First-principles data

formula, case, functional, remark, result
gaseous Co(CO)2(CNMe), name: dicarbonyl(methyl isocyanide)cobalt, ωB97M-V//ωB97X-D3(BJ), not checked against measurements, adiabatic ionization energy 5.82 eV
gaseous AlF3(CO), name: carbonyltrifluoroaluminium, ωB97M-V//ωB97X-D3(BJ), not checked against measurements; DFT may falsely share the charge between the ion's pieces, first adiabatic ionization energy (cation fragmented but still loosely held together) 12.85 eV
gaseous CH3C(NH)NC(CH3)3, -, ωB97M-V//ωB97X-D3(BJ), not checked against measurements, adiabatic ionisation potential (AIP) for forming the rearranged cation 5.22 eV
gaseous CH3CHFCH3, name: 2-fluoropropane, ωB97M-V//ωB97X-D3(BJ), -, adiabatic ionization energy 10.77 eV
gaseous CH2CN, name: cyanomethyl radical, PBE0-D3(BJ)//ωB97X-D3(BJ), -, adiabatic ionization energy 10.39 eV
gaseous CI, name: iodomethylidyne radical, B2GP-PLYP-D3(BJ)//ωB97X-D3(BJ), -, adiabatic ionization energy 8.46 eV
gaseous HI, name: hydrogen iodide, CCSD(T)//ωB97X-D3(BJ), not checked against measurements, adiabatic ionization energy 10.21 eV; AEA to a weakly bound anionic complex of fragments 0.13 eV
gaseous Ni(OAc)2, name: bis(acetato)nickel, B2GP-PLYP-D3(BJ)//ωB97X-D3(BJ), not checked against measurements; a ground state's spin is unsure; spin-contaminated; an electronic state is unsure, adiabatic ionization energy 9.05 eV
gaseous HfCl2(OSiH3), name: dichloro(siloxo)hafnium, ωB97M-V//ωB97X-D3(BJ), not checked against measurements, adiabatic ionization energy 7.27 eV
gaseous SeH(OEt), name: ethoxohydridoselenium, B2GP-PLYP-D3(BJ)//ωB97X-D3(BJ), not checked against measurements; the ion is at best metastable, adiabatic ionization energy 8.46 eV
gaseous MgClBr, name: bromochloromagnesium, ωB97M-V//ωB97X-D3(BJ), not checked against measurements, adiabatic ionization energy 10.67 eV; electron affinity (vertical) 0.46 eV; adiabatic electron affinity (AEA) 1.01 eV; anion vertical electron detachment energy (VEDE) 1.75 eV
gaseous AsH2I, name: iodoarsine, B2GP-PLYP-D3(BJ)//ωB97X-D3(BJ), not checked against measurements; the ion may have a lower form, adiabatic ionization energy 9.23 eV
gaseous ReO2Me, name: methyldioxorhenium, CCSD(T)//ωB97X-D3(BJ), not checked against measurements, adiabatic ionization energy 8.94 eV; electron affinity (vertical) 1.36 eV; adiabatic electron affinity (AEA) 2.09 eV; anion vertical electron detachment energy (VEDE) 2.36 eV
gaseous TiH4, name: titanium tetrahydride, ωB97M-V//ωB97X-D3(BJ), "not checked against measurements; unsure, as CCSD(T) disagrees; spin-contaminated", adiabatic ionisation potential (AIP) for forming the rearranged cation 7.27 eV
gaseous CH3CH2CH2CO2, -, ωB97M-V//ωB97X-D3(BJ), not checked against measurements, first adiabatic ionization energy (cation fragmented but still loosely held together) 6.18 eV
gaseous AlCl(hfac), name: chloro(hexafluoroacetylacetonato)aluminium, ωB97M-V//ωB97X-D3(BJ), not checked against measurements, adiabatic ionization energy 7.31 eV
gaseous GaMeBr2, name: dibromo(methyl)gallium, ωB97M-V//ωB97X-D3(BJ), not checked against measurements, adiabatic ionization energy 9.80 eV; adiabatic electron affinity (AEA) 1.27 eV; anion vertical electron detachment energy (VEDE) 2.44 eV
gaseous SeHMe, name: hydrido(methyl)selenium, r2SCAN-D4//ωB97X-D3(BJ), not checked against measurements, adiabatic ionization energy 8.84 eV
gaseous CH2FCCH2, -, ωB97M-V//ωB97X-D3(BJ), not checked against measurements, adiabatic ionization energy 7.91 eV
gaseous HNO3, name: nitric acid, r2SCAN-D4//ωB97X-D3(BJ), not checked against measurements, first adiabatic ionization energy (cation fragmented but still loosely held together) 11.14 eV; AEA (highly stretched anion) 0.98 eV; VDE of the anion (substantial bond elongation) 2.87 eV
gaseous BMe(PH3), name: methyl(phosphine)boron, r2SCAN-D4//ωB97X-D3(BJ), not checked against measurements; a ground state's spin is unsure; a structure keeps a stray imaginary mode, adiabatic ionisation potential (AIP) for forming the rearranged cation 5.99 eV
gaseous NFBr2, name: dibromofluoroamine, CCSD(T)//ωB97X-D3(BJ), not checked against measurements, adiabatic ionization energy 9.90 eV; electron affinity (vertical) 1.05 eV; AEA (highly stretched anion) 2.33 eV; VDE of the anion (substantial bond elongation) 3.35 eV
gaseous EtCp, name: ethylcyclopentadienyl radical, CCSD(T)//ωB97X-D3(BJ), a ground state's spin is unsure, adiabatic ionization energy 8.01 eV
gaseous Ta(CH2Ph)Cl3, name: (benzyl)trichlorotantalum, ωB97M-V//ωB97X-D3(BJ), not checked against measurements, adiabatic ionization energy 6.40 eV